{"compound": "amorphous indium gallium zinc oxide with an atomic ratio of In:Ga:Zn = 2:3:1", "system": "nearest metal to an H on metal at an O vacancy holding one H (charge -1; with two electrons trapped on metals)", "method": "LAK ΔSCF on r2SCAN geometries", "remark": "not checked against measurements; a learned potential made the glass; some sites may ionize in a larger cell; some sites include a lasting rearrangement of the glass; most sites are probably less stable than at charge +1", "1σ width of the Zn 2p core-level shift (CLS) distribution for the 4 sites where that species is Zn [eV]": 0.38}